{"compound": "V6CSe2", "space_group": "#12", "method": "GGA-PBEsol", "average first-shell bond length around the V site [Å]": 2.251}